Computed values

MACE-MPA-0 (machine-learned potential) gives Sr₂CaOsO₆ (Fm3̄m, cubic) an enthalpy of formation of -2.38 eV atom⁻¹. PET-MAD-S 1.6 (machine-learned potential) gives NaBCl₄ (Cmcm, orthorhombic) an enthalpy of formation of -1.43 eV atom⁻¹. PBEsol gives Ta4Si3Ge (Pmmm) an enthalpy of formation of -0.25 eV atom⁻¹. PBE predicts that Ti₃Co₃Ge₂Si (P6̄, hexagonal) has an enthalpy of formation of -0.65 eV atom⁻¹. PBE predicts that Al₅Co₂MnPtNi (Pm, monoclinic) (remark: doubtful: it includes the strain energy of another functional's geometry) has an enthalpy of formation of -0.57 eV atom⁻¹. LDA gives ordered MgSe₀.₈Te₀.₂ (I4̄m2, tetragonal) an enthalpy of formation of -1.17 eV atom⁻¹. PET-OMAD-S (machine-learned potential) predicts that PbMgCdSn₂S₅ (I4mm, tetragonal) has an enthalpy of formation of -0.66 eV atom⁻¹. PBE gives PbZnSe₂ (R3̄m, rhombohedral) an enthalpy of formation of -0.45 eV atom⁻¹.